Relaxed structures from a DFT study of interstitial H near the interface of SiO2 on relaxed Si0.25Ge0.75(001)

They can include metastable forms and reference structures, such as a clean host or a free molecule. Learned potentials proposed many of the starting structures, and made any amorphous part.

A periodic cell (Ge70H5O72Si66, net moment 1 μB), relaxed in r2SCAN:
213
Lattice="11.2212 0 0 0 11.2212 0 0.0683 0.5976 30.4881" pbc="T T T"
O 10.589 5.617 0.115
O 11.156 0.351 0.36
O 3.597 11.144 0.442
Ge 6.69 1.193 0.49
Ge 1.685 7.452 0.455
O 5.392 9.323 0.462
Si 4.813 4.848 0.685
Si 6.709 6.398 0.71
Si 0.994 1.519 0.8
Si 10.097 10.399 0.787
Si 9.663 4.524 0.875
Si 5.904 8.39 1.706
Si 2.781 0.394 1.81
Ge 2.917 5.838 1.849
Ge 5.68 2.958 1.91
Ge 0.11 8.664 1.936
Ge 8.358 0.207 2.016
Ge 11.068 3.063 2.105
Ge 8.328 5.764 2.32
Ge 4.189 1.626 3.315
Ge 1.476 4.429 3.317
Ge 4.307 7.28 3.267
Ge 7.069 9.838 3.31
Ge 1.586 10.042 3.295
Ge 9.876 7.292 3.401
Ge 9.721 1.616 3.499
Ge 7.02 4.208 3.571
Ge 5.599 0.1 4.682
Ge 0.047 0.151 4.741
Si 2.92 8.635 4.736
Si 2.84 3.022 4.752
Ge 0.041 5.801 4.77
Ge 5.574 5.766 4.785
Si 8.487 8.624 4.821
Si 8.44 2.952 4.983
Ge 1.447 1.608 6.124
Ge 1.483 7.234 6.113
Ge 7.072 7.178 6.135
Si 4.238 9.983 6.141
Ge 7.004 1.496 6.182
Si 4.187 4.374 6.165
Si 9.867 4.392 6.188
Si 9.867 9.991 6.161
Ge 2.852 0.162 7.547
Ge 5.637 8.599 7.542
Ge 0.033 2.99 7.571
Ge 5.592 2.965 7.561
Ge 2.826 5.779 7.567
Ge 8.463 5.769 7.581
Ge 0.034 8.6 7.564
Ge 8.467 11.347 7.584
Ge 4.207 1.577 9.015
Ge 9.841 1.58 8.987
Ge 7.055 4.335 8.983
Ge 1.441 4.365 9.003
Ge 4.228 7.199 8.972
Ge 9.838 7.197 9.004
Ge 1.459 9.976 8.997
Ge 7.055 9.955 8.997
Si 2.838 2.992 10.41
Si 8.469 2.966 10.397
Ge 11.217 5.739 10.421
Ge 5.609 5.751 10.386
Si 2.858 8.581 10.401
Si 8.433 8.584 10.402
Ge 5.638 11.37 10.421
Ge 11.242 11.375 10.418
Si 9.806 9.957 11.742
Ge 1.45 1.605 11.801
Ge 7.082 1.593 11.8
Si 9.819 4.322 11.791
Si 4.21 4.362 11.771
Ge 1.457 7.152 11.768
Ge 7.027 7.177 11.772
Si 4.237 9.949 11.768
Ge 11.181 8.541 13.102
Ge 5.645 3.041 13.174
Ge 11.232 2.992 13.247
Ge 2.825 5.703 13.226
Ge 8.412 5.718 13.158
Ge 5.583 8.552 13.214
Ge 2.891 11.376 13.155
Ge 8.483 11.355 13.202
Ge 1.386 9.956 14.435
Ge 4.314 1.589 14.577
Ge 9.834 7.079 14.554
Ge 7.085 9.904 14.591
Ge 9.833 1.578 14.67
Ge 6.985 4.451 14.688
Ge 4.141 7.161 14.668
Ge 1.453 4.32 14.75
Si 8.514 8.511 15.942
Si 2.655 8.585 15.926
Si 8.396 3.01 15.997
Ge 0.092 11.332 15.993
Ge 5.715 11.344 15.982
Si 2.888 2.844 16.078
Ge 11.226 5.788 16.137
Ge 5.549 5.864 16.185
Si 10.314 9.489 17.145
Ge 3.752 10.354 17.059
Si 2.043 0.858 17.198
Si 7.159 1.522 17.316
Si 0.836 7.796 17.258
Si 7.063 7.346 17.416
Si 4.276 4.218 17.465
Ge 9.896 4.174 17.497
H 10.926 3.119 17.927
O 8.414 0.797 18.104
O 7.783 6.263 18.378
O 6.452 8.511 18.393
H 3.993 9.976 18.512
Si 5.528 2.565 18.647
O 3.297 4.972 18.573
O 9.904 9.927 18.675
O 1.844 0.802 18.828
O 1.073 7.617 18.881
O 4.335 1.542 19.074
Si 8.906 5.485 19.242
Si 8.954 11.083 19.32
O 0.915 5.138 19.697
O 9.993 6.572 19.769
Si 2.907 1.456 19.903
Si 2.402 4.529 19.867
Si 6.613 9.139 19.891
O 7.638 10.381 19.932
O 2.325 2.958 20.026
O 6.291 3.076 19.98
Si 0.378 6.641 19.979
O 9.78 0.743 20.384
O 5.182 9.666 20.418
O 8.18 4.796 20.512
O 7.169 7.998 20.914
Si 6.755 4.207 21.029
O 5.609 5.34 21.056
O 3.006 5.121 21.228
O 4.079 7.474 21.227
O 3.196 0.739 21.269
O 0.748 7.146 21.452
Si 4.278 5.963 21.722
Si 4.421 8.995 21.707
Si 10.529 0.444 21.818
O 0.88 0.705 21.804
O 10.188 10.095 22.081
O 3.114 9.719 22.194
O 6.946 3.508 22.454
Si 7.002 8.057 22.536
Si 2.309 11.185 22.544
O 5.603 8.828 22.852
O 9.764 1.312 22.961
Si 0.574 6.961 23.044
O 6.992 6.554 23.13
O 8.237 8.796 23.215
O 4.295 5.862 23.338
O 11.092 5.543 23.384
Si 9.762 9.261 23.379
H 1.391 10.462 23.482
O 10.794 8.065 23.621
O 3.187 0.717 23.777
O 1.989 7.046 23.8
Si 6.607 3.134 23.99
O 5.206 2.383 24.148
Si 9.332 2.018 24.335
O 9.863 3.525 24.318
O 7.728 2.09 24.498
Si 3.261 6.349 24.488
Si 10.186 5.051 24.622
Si 7.253 6.028 24.641
O 9.737 10.12 24.721
Si 4.089 1.44 24.85
O 6.634 4.54 24.821
O 8.853 5.94 24.842
O 2.824 5.064 25.355
O 3.985 7.427 25.45
O 9.909 1.275 25.661
O 3.174 2.462 25.724
O 6.604 7.103 25.685
Si 10.295 10.956 25.938
O 11.022 5.153 26.003
O 4.798 11.661 25.958
O 0.679 10.82 26.122
Si 3.236 3.91 26.393
Si 5.254 7.659 26.418
O 5.267 9.218 26.873
O 4.682 4.224 27.053
Si 4.552 10.647 27.192
O 9.629 10.344 27.299
O 2.953 10.477 27.414
Si 1.469 11.068 27.506
O 2.221 3.905 27.639
Si 10.766 5.103 27.579
O 5.093 6.758 27.767
O 1.365 1.414 27.857
O 9.262 5.615 27.94
O 10.975 3.596 28.18
Si 5.272 5.202 28.178
O 6.827 4.769 28.342
O 0.6 6.134 28.274
Si 1.22 2.914 28.393
Si 10.324 9.802 28.646
O 0.667 10.26 28.674
O 5.089 11.212 28.651
O 10.346 8.203 28.864
Si 8.1 5.453 29.041
Si 0.18 7.125 29.48
O 4.54 5.019 29.621
H 7.456 2.355 29.749
O 7.568 6.853 29.729
O 9.509 10.442 29.893
O 1.599 2.896 29.968
O 8.699 4.503 30.239
Si 5.12 11.362 30.272
H 2.771 9.077 30.453

A periodic cell (Ge70H5O72Si66, charge -1), relaxed in r2SCAN:
213
Lattice="11.2212 0 0 0 11.2212 0 0.0683 0.5976 30.4881" pbc="T T T"
O 10.568 5.61 0.139
O 11.092 0.303 0.42
Ge 6.686 1.165 0.501
Ge 1.675 7.435 0.491
O 5.38 9.305 0.461
O 3.587 11.129 0.453
Si 4.806 4.828 0.714
Si 6.69 6.391 0.728
Si 0.958 1.468 0.78
Si 9.638 4.513 0.892
Si 10.076 10.344 0.932
Si 5.89 8.38 1.716
Si 2.76 0.386 1.814
Ge 5.681 2.938 1.923
Ge 2.915 5.824 1.872
Ge 0.132 8.634 2.016
Ge 8.332 0.198 2.075
Ge 11.07 3.046 2.08
Ge 8.313 5.756 2.332
Ge 4.176 1.611 3.324
Ge 1.464 4.41 3.326
Ge 4.308 7.27 3.287
Ge 7.038 9.823 3.342
Ge 1.607 10.036 3.338
Ge 9.868 7.266 3.441
Ge 9.728 1.619 3.516
Ge 7.017 4.194 3.591
Ge 0.045 0.146 4.748
Ge 5.58 11.311 4.696
Si 2.834 3.012 4.754
Ge 5.575 5.749 4.792
Ge 0.038 5.777 4.785
Si 2.935 8.627 4.758
Si 8.48 8.614 4.833
Si 8.45 2.951 4.991
Ge 1.446 1.601 6.136
Ge 1.482 7.224 6.122
Ge 7.069 7.168 6.149
Ge 7.006 1.491 6.184
Si 4.181 4.367 6.172
Si 9.869 4.383 6.214
Si 4.239 9.976 6.172
Si 9.863 9.986 6.17
Ge 5.597 2.962 7.548
Ge 5.644 8.595 7.548
Ge 2.85 0.16 7.551
Ge 0.038 2.984 7.575
Ge 2.828 5.774 7.563
Ge 8.467 5.768 7.583
Ge 0.036 8.598 7.556
Ge 8.469 11.348 7.579
Ge 4.214 1.581 9.01
Ge 9.848 1.574 8.992
Ge 7.056 4.333 8.982
Ge 1.447 4.363 9.005
Ge 4.23 7.196 8.976
Ge 9.841 7.2 9.005
Ge 1.458 9.974 9
Ge 7.063 9.955 9.001
Si 2.852 2.996 10.397
Si 8.475 2.968 10.378
Ge 11.223 5.741 10.402
Ge 5.617 5.752 10.374
Si 2.862 8.584 10.388
Si 8.444 8.591 10.393
Ge 0.029 11.373 10.414
Ge 5.645 11.378 10.402
Si 9.814 9.96 11.741
Ge 1.47 1.61 11.792
Ge 7.092 1.598 11.786
Si 9.827 4.326 11.77
Si 4.22 4.367 11.764
Ge 1.458 7.157 11.756
Ge 7.037 7.182 11.762
Si 4.243 9.961 11.751
Ge 8.433 5.723 13.13
Ge 11.188 8.542 13.087
Ge 2.911 11.383 13.145
Ge 11.247 3.005 13.21
Ge 5.664 3.053 13.154
Ge 2.833 5.714 13.2
Ge 5.593 8.571 13.181
Ge 8.492 11.365 13.181
Ge 1.396 9.957 14.417
Ge 9.842 7.081 14.546
Ge 4.346 1.602 14.566
Ge 9.851 1.598 14.633
Ge 4.149 7.184 14.629
Ge 7.091 9.919 14.571
Ge 1.451 4.34 14.72
Ge 7.011 4.464 14.665
Si 8.512 8.519 15.916
Si 2.671 8.592 15.91
Si 2.889 2.866 16.028
Si 8.436 3.027 15.968
Ge 0.088 11.34 15.956
Ge 5.765 11.37 15.988
Ge 11.247 5.813 16.133
Ge 5.585 5.918 16.126
Ge 3.781 10.366 17.018
Si 2.052 0.856 17.119
Si 10.31 9.497 17.102
Si 7.24 1.549 17.322
Si 4.288 4.286 17.349
Si 0.846 7.831 17.256
Si 7.066 7.392 17.427
Ge 9.909 4.201 17.482
H 10.931 3.15 17.94
O 8.481 0.888 18.192
O 7.759 6.275 18.373
O 6.48 8.549 18.437
Si 5.568 2.662 18.524
O 3.342 5.097 18.46
H 3.985 10.009 18.485
O 9.868 9.898 18.63
O 1.887 0.804 18.774
O 1.047 7.711 18.898
O 4.396 1.591 18.952
Si 8.9 5.507 19.222
Si 9.018 11.085 19.346
O 0.936 5.221 19.596
Si 2.96 1.588 19.71
Si 2.429 4.639 19.727
O 9.98 6.602 19.74
O 2.33 3.056 19.793
O 6.206 3.237 19.891
Si 6.644 9.193 19.932
O 7.656 10.447 19.948
Si 0.359 6.695 19.967
O 9.988 0.641 20.383
O 8.177 4.829 20.507
O 5.19 9.722 20.451
Si 6.719 4.298 20.982
O 7.151 8.066 20.981
O 3.044 5.13 21.121
O 5.629 5.486 21.061
O 3.215 1.017 21.177
O 3.97 7.544 21.238
O 0.719 7.084 21.473
Si 4.247 6.024 21.693
Si 4.425 9.025 21.715
Si 10.524 11.419 21.887
O 9.966 9.923 22.01
O 0.935 11.494 22.08
O 3.114 9.846 22.164
Si 2.524 11.354 22.342
O 6.84 3.496 22.36
Si 7.022 8.151 22.618
O 9.83 1.282 22.887
O 5.542 8.84 22.89
Si 0.456 6.892 23.063
O 7.005 6.62 23.17
O 4.213 5.881 23.3
O 8.167 8.973 23.292
O 11.025 5.432 23.374
O 10.648 7.952 23.61
Si 9.785 9.342 23.62
O 3.067 0.656 23.782
O 1.886 6.997 23.822
Si 6.561 3.087 23.895
O 5.225 2.189 24.044
H 10.854 10.409 23.965
Si 9.368 1.887 24.309
O 7.772 2.148 24.372
O 10.073 3.321 24.506
Si 3.192 6.336 24.477
Si 7.181 5.95 24.632
O 6.441 4.493 24.715
Si 10.18 4.912 24.652
Si 4.072 1.374 24.834
O 8.751 5.646 24.836
O 9.362 9.447 25.265
O 2.821 5.038 25.354
O 3.936 7.414 25.424
O 9.732 0.92 25.54
O 3.2 2.459 25.643
O 6.542 6.99 25.722
O 4.702 11.567 25.937
O 11.005 5.218 26.011
Si 10.099 10.634 26.022
O 0.513 10.536 26.209
Si 3.221 3.877 26.386
Si 5.195 7.6 26.422
O 5.195 9.16 26.885
O 4.649 4.165 27.089
Si 4.461 10.578 27.209
O 2.859 10.427 27.41
Si 1.345 10.967 27.518
O 2.169 3.81 27.59
Si 10.743 5.104 27.585
O 9.536 10.464 27.559
O 1.237 1.352 27.687
O 4.992 6.708 27.769
O 9.243 5.618 27.952
O 10.919 3.567 28.122
Si 5.237 5.167 28.202
Si 1.136 2.823 28.315
O 6.804 4.776 28.335
O 0.598 6.082 28.319
O 5.014 11.173 28.645
Si 10.284 9.789 28.794
O 0.628 10.278 28.812
O 10.363 8.174 28.862
Si 8.077 5.455 29.05
Si 0.179 7.1 29.507
O 4.528 4.978 29.651
O 7.538 6.85 29.736
H 7.471 2.32 29.767
O 1.531 2.747 29.881
O 9.468 10.283 30.1
O 8.674 4.502 30.245
Si 5.099 11.341 30.272
H 2.759 9.06 30.484

A periodic cell (Ge70H5O72Si66, charge -1), relaxed in r2SCAN:
213
Lattice="11.2212 0 0 0 11.2212 0 0.0683 0.5976 30.4881" pbc="T T T"
H 2.687 8.473 -0.002
O 10.538 5.648 0.144
O 11.164 0.319 0.352
Ge 6.667 1.174 0.549
Ge 1.69 7.447 0.532
O 3.56 11.119 0.502
O 5.347 9.288 0.587
Si 4.817 4.842 0.706
Si 0.988 1.489 0.823
Si 6.706 6.381 0.754
Si 10.095 10.371 0.774
Si 9.653 4.518 0.918
Si 5.904 8.342 1.802
Si 2.746 0.379 1.875
Ge 5.651 2.945 1.94
Ge 2.924 5.812 1.884
Ge 8.36 0.166 2.02
Ge 0.082 8.653 1.967
Ge 11.068 3.046 2.106
Ge 8.31 5.734 2.361
Ge 1.466 4.404 3.346
Ge 4.303 7.24 3.327
Ge 1.558 10.023 3.34
Ge 4.169 1.607 3.358
Ge 9.858 7.271 3.439
Ge 7.071 9.818 3.356
Ge 9.716 1.589 3.506
Ge 6.993 4.181 3.61
Ge 5.588 11.3 4.704
Ge 0.023 0.135 4.766
Si 2.819 3 4.783
Ge 5.56 5.726 4.829
Ge 0.027 5.778 4.786
Si 2.899 8.61 4.758
Si 8.481 8.603 4.856
Si 8.429 2.919 4.985
Ge 1.461 7.213 6.14
Ge 6.988 1.478 6.202
Ge 1.419 1.589 6.154
Si 4.161 4.35 6.204
Si 9.845 4.367 6.201
Ge 7.053 7.157 6.164
Si 4.217 9.963 6.162
Si 9.849 9.976 6.196
Ge 5.572 2.939 7.571
Ge 11.223 2.975 7.583
Ge 8.445 5.743 7.587
Ge 2.797 5.759 7.583
Ge 5.61 8.577 7.551
Ge 11.236 8.581 7.577
Ge 8.442 11.333 7.597
Ge 2.826 11.36 7.554
Ge 4.175 1.56 9.021
Ge 9.812 1.565 9.008
Ge 7.031 4.315 8.995
Ge 1.406 4.352 9.02
Ge 4.197 7.181 8.991
Ge 9.812 7.177 9.013
Ge 7.024 9.939 9.004
Ge 1.436 9.956 9.017
Si 2.802 2.973 10.401
Si 8.435 2.951 10.403
Ge 5.578 5.726 10.381
Ge 11.186 5.728 10.427
Si 2.828 8.56 10.414
Si 8.407 8.571 10.387
Ge 5.598 11.349 10.409
Ge 11.216 11.358 10.417
Si 9.779 9.936 11.735
Ge 1.419 1.595 11.804
Ge 7.039 1.562 11.789
Si 4.171 4.337 11.768
Si 9.79 4.311 11.796
Ge 1.415 7.141 11.793
Ge 6.991 7.171 11.752
Si 4.197 9.946 11.775
Ge 8.381 5.729 13.127
Ge 11.166 8.564 13.117
Ge 5.589 2.995 13.152
Ge 11.174 2.951 13.241
Ge 2.787 5.671 13.224
Ge 5.551 8.544 13.189
Ge 8.458 11.341 13.167
Ge 2.833 11.353 13.16
Ge 9.786 7.101 14.539
Ge 1.29 10.03 14.499
Ge 4.25 1.564 14.587
Ge 6.941 4.431 14.607
Ge 4.087 7.172 14.639
Ge 7.073 9.881 14.555
Ge 9.831 1.487 14.668
Ge 1.401 4.28 14.75
Si 8.375 2.997 15.87
Si 2.578 8.587 15.896
Ge 5.691 11.304 15.929
Si 8.497 8.537 15.961
Si 2.864 2.85 16.118
Ge 5.525 5.845 16.086
Ge 11.192 5.803 16.087
Ge 0.228 11.522 16.148
Si 10.312 9.61 17.086
Ge 3.797 10.232 17.069
Si 7.111 1.56 17.191
Si 0.741 7.825 17.223
Si 7.028 7.252 17.31
Ge 9.876 4.142 17.377
Si 4.272 4.267 17.401
Si 2.795 1.044 17.755
H 10.909 3.095 17.823
O 8.371 0.833 17.977
O 7.785 6.236 18.328
O 6.194 8.266 18.307
Si 5.441 2.542 18.505
H 4.118 9.712 18.457
O 4.177 1.5 18.631
O 3.318 4.93 18.611
O 9.882 10.006 18.666
O 0.922 7.604 18.861
O 1.758 0.733 19.016
Si 8.864 5.361 19.144
Si 8.753 11.046 19.166
O 7.407 10.269 19.56
O 0.921 5.118 19.694
Si 6.47 8.991 19.716
Si 2.406 4.529 19.883
O 9.916 6.397 19.854
Si 0.301 6.588 19.949
O 5.987 2.895 20.018
O 2.27 2.967 20.132
O 8.076 4.537 20.31
Si 1.816 1.47 20.45
O 5.118 9.556 20.42
O 9.2 0.686 20.459
O 7.16 7.931 20.755
Si 6.675 4.028 20.939
O 5.643 5.265 21.074
O 0.367 1.454 21.159
O 3.016 5.117 21.254
O 0.732 7.125 21.408
O 4.164 7.412 21.434
O 2.846 0.823 21.52
Si 10.266 0.703 21.659
Si 4.332 5.859 21.781
Si 4.61 8.908 21.811
O 10.572 10.392 22.1
O 6.95 3.415 22.408
Si 7.241 8.072 22.365
O 3.373 9.665 22.469
O 8.586 8.832 22.763
O 5.896 8.877 22.828
Si 2.772 11.117 22.844
O 9.691 1.464 22.954
Si 0.668 7 23.005
O 7.224 6.628 23.078
Si 10.003 9.402 23.24
H 1.408 10.968 23.327
O 4.388 5.698 23.396
O 11.09 5.668 23.44
O 11.095 8.279 23.566
O 2.114 6.969 23.707
O 3.665 0.487 24.043
Si 6.68 3.222 23.984
O 5.282 2.5 24.267
Si 9.364 2.114 24.386
O 9.939 3.606 24.401
Si 3.329 6.266 24.488
O 7.773 2.205 24.587
Si 7.356 6.136 24.616
O 9.717 10.15 24.628
O 6.731 4.653 24.747
Si 10.249 5.142 24.706
O 8.932 6.046 24.942
Si 4.353 1.48 25.085
O 2.826 5.021 25.377
O 4.03 7.388 25.418
O 9.962 1.275 25.634
O 6.649 7.208 25.615
O 3.239 2.421 25.786
Si 10.319 10.938 25.876
O 0.714 10.801 26.014
O 11.101 5.23 26.069
O 5.1 0.59 26.225
Si 3.262 3.894 26.441
Si 5.291 7.676 26.391
O 5.269 9.234 26.843
O 4.716 4.236 27.056
O 9.685 10.3 27.232
O 3.015 10.596 27.27
Si 4.636 10.668 27.288
Si 1.497 11.087 27.411
Si 10.804 5.127 27.644
O 2.244 3.879 27.671
O 5.164 6.763 27.724
O 1.309 1.423 27.759
O 9.295 5.634 27.975
O 10.985 3.596 28.183
Si 5.322 5.215 28.186
O 6.872 4.774 28.324
Si 1.215 2.889 28.402
O 0.653 6.108 28.369
Si 10.386 9.789 28.603
O 0.734 10.242 28.569
O 10.41 8.196 28.836
O 5.078 11.099 28.788
Si 8.124 5.457 29.076
Si 0.205 7.129 29.549
O 4.574 5.051 29.612
H 7.381 2.305 29.762
O 7.564 6.844 29.755
O 9.568 10.448 29.828
O 1.614 2.813 29.958
O 8.71 4.488 30.255
Si 5.102 11.325 30.406

A periodic cell (Ge70H5O72Si66, charge -1), relaxed in r2SCAN:
213
Lattice="11.2212 0 0 0 11.2212 0 0.0683 0.5976 30.4881" pbc="T T T"
O 10.58 5.559 0.119
O 11.119 0.286 0.35
O 5.364 9.28 0.447
O 3.566 11.103 0.42
Ge 6.657 1.149 0.478
Ge 1.663 7.413 0.468
Si 4.789 4.789 0.708
Si 6.67 6.356 0.712
Si 0.953 1.463 0.778
Si 10.061 10.341 0.806
Si 9.639 4.481 0.888
Si 5.876 8.352 1.702
Si 2.752 0.365 1.791
Ge 5.668 2.913 1.926
Ge 2.901 5.802 1.855
Ge 0.089 8.627 1.948
Ge 8.329 0.168 2.013
Ge 11.054 3.018 2.094
Ge 8.303 5.733 2.314
Ge 4.162 1.586 3.317
Ge 1.453 4.395 3.321
Ge 4.293 7.251 3.273
Ge 7.038 9.805 3.313
Ge 1.572 10.018 3.298
Ge 9.854 7.257 3.414
Ge 9.704 1.581 3.501
Ge 7.01 4.177 3.585
Ge 0.034 0.129 4.737
Si 2.826 2.998 4.748
Si 2.91 8.617 4.732
Ge 5.58 11.295 4.682
Ge 5.567 5.737 4.784
Ge 0.027 5.774 4.77
Si 8.473 8.605 4.817
Si 8.44 2.929 4.981
Ge 1.433 1.591 6.129
Ge 1.47 7.219 6.115
Ge 7.059 7.163 6.141
Ge 6.994 1.481 6.183
Si 4.174 4.358 6.168
Si 9.859 4.374 6.201
Si 4.225 9.966 6.153
Si 9.853 9.975 6.165
Ge 2.845 0.156 7.545
Ge 5.591 2.958 7.55
Ge 5.633 8.592 7.541
Ge 0.031 2.983 7.573
Ge 2.822 5.773 7.559
Ge 8.46 5.763 7.578
Ge 0.029 8.594 7.556
Ge 8.463 11.344 7.578
Ge 4.206 1.581 9.012
Ge 9.84 1.576 8.995
Ge 7.051 4.333 8.986
Ge 1.441 4.367 9.006
Ge 4.222 7.197 8.98
Ge 9.833 7.199 9.006
Ge 1.45 9.975 9.002
Ge 7.055 9.954 9.001
Si 2.849 3.004 10.402
Si 8.473 2.975 10.389
Ge 5.613 5.756 10.381
Ge 11.222 5.75 10.408
Si 2.856 8.591 10.397
Si 8.44 8.595 10.399
Ge 0.024 11.381 10.421
Ge 5.644 11.384 10.407
Ge 1.465 1.623 11.8
Ge 7.088 1.607 11.8
Si 9.829 4.338 11.782
Si 4.215 4.376 11.779
Ge 1.451 7.169 11.774
Ge 7.034 7.188 11.771
Si 4.24 9.973 11.759
Si 9.81 9.97 11.756
Ge 8.437 5.739 13.145
Ge 11.188 8.562 13.116
Ge 0.031 3.025 13.229
Ge 5.663 3.065 13.173
Ge 2.83 5.729 13.22
Ge 5.591 8.582 13.189
Ge 2.913 11.406 13.154
Ge 8.49 11.378 13.204
Ge 1.408 9.988 14.438
Ge 4.337 1.623 14.593
Ge 9.831 7.105 14.575
Ge 4.147 7.205 14.646
Ge 7.08 9.928 14.589
Ge 9.855 1.621 14.652
Ge 7.02 4.476 14.682
Ge 1.456 4.357 14.755
Si 2.684 8.629 15.937
Si 8.44 3.041 16
Si 8.497 8.542 15.955
Ge 0.107 11.38 15.977
Ge 5.74 11.37 16.001
Si 2.906 2.896 16.081
Ge 5.601 5.945 16.13
Ge 11.243 5.839 16.159
Si 10.304 9.546 17.105
Ge 3.784 10.382 17.1
Si 2.062 0.886 17.182
Si 7.198 1.559 17.317
Si 0.836 7.884 17.252
Si 4.298 4.364 17.394
Ge 9.903 4.234 17.52
Si 7.041 7.42 17.475
H 10.93 3.187 17.979
O 8.386 0.88 18.251
O 3.34 5.288 18.408
O 7.724 6.266 18.388
O 6.441 8.562 18.481
Si 5.575 2.699 18.56
H 4.022 10.023 18.565
O 9.899 9.966 18.641
O 1.892 0.87 18.839
O 1.014 7.822 18.9
O 4.401 1.651 19.03
Si 8.886 5.553 19.255
Si 8.97 11.079 19.374
O 2.328 3.217 19.576
O 0.918 5.346 19.589
Si 2.938 1.746 19.73
Si 2.43 4.798 19.669
O 9.948 6.687 19.735
O 6.398 3.145 19.88
Si 0.324 6.806 19.959
Si 6.614 9.131 20.027
O 7.701 10.35 20.035
O 9.92 0.66 20.435
O 8.213 4.866 20.566
O 5.249 9.655 20.656
O 7.267 7.904 20.899
Si 6.769 4.247 20.992
O 5.595 5.343 20.981
O 3.019 5.232 21.087
O 3.086 1.424 21.283
O 4.171 7.539 21.429
O 0.651 7.224 21.472
Si 4.304 5.988 21.714
O 3.093 10.073 21.723
Si 10.543 11.539 21.905
Si 4.436 9.056 22.089
O 10.101 10.008 22.145
O 0.917 11.621 22.136
Si 2.542 11.461 22.256
O 6.874 3.469 22.394
Si 7.14 7.927 22.523
O 5.995 8.965 22.91
O 9.829 1.276 22.992
O 6.864 6.428 23.114
Si 0.563 6.957 23.061
O 8.566 8.222 23.2
O 4.291 5.644 23.304
O 10.864 5.657 23.352
H 3.842 8.877 23.454
Si 9.836 9.126 23.456
O 1.994 6.763 23.726
O 3.1 0.571 23.763
O 11.129 8.233 23.79
Si 6.538 3.046 23.913
O 5.191 2.173 24.044
Si 9.333 1.989 24.345
O 7.728 2.086 24.422
O 9.95 3.466 24.352
Si 3.261 6.126 24.45
Si 10.099 5.033 24.625
Si 7.107 5.901 24.623
O 9.54 10.044 24.734
Si 4.092 1.276 24.823
O 6.458 4.417 24.788
O 8.69 5.757 24.89
O 2.829 4.821 25.289
O 3.893 7.195 25.48
O 9.811 1.198 25.682
O 3.217 2.276 25.747
O 6.501 6.972 25.692
Si 10.162 10.866 25.944
O 4.797 11.467 25.885
O 10.971 5.224 25.976
O 0.556 10.704 26.059
Si 3.24 3.742 26.395
Si 5.152 7.506 26.433
O 5.132 9.064 26.885
O 4.66 4.081 27.093
Si 4.479 10.524 27.17
O 9.536 10.263 27.321
O 2.865 10.448 27.325
Si 1.368 10.997 27.434
O 2.18 3.78 27.593
Si 10.725 5.098 27.555
O 1.213 1.345 27.756
O 5.021 6.629 27.798
O 9.224 5.595 27.938
O 10.915 3.567 28.094
Si 5.239 5.08 28.212
Si 1.128 2.835 28.337
O 6.808 4.694 28.349
O 0.581 6.084 28.277
O 0.607 10.194 28.626
O 5.009 11.114 28.618
Si 10.266 9.73 28.66
O 10.31 8.133 28.871
Si 8.07 5.407 29.047
Si 0.165 7.073 29.493
H 7.427 2.311 29.738
O 4.52 4.893 29.655
O 7.524 6.803 29.722
O 1.513 2.803 29.903
O 9.471 10.375 29.909
O 8.684 4.461 30.237
Si 5.082 11.308 30.246
H 2.736 9.039 30.439
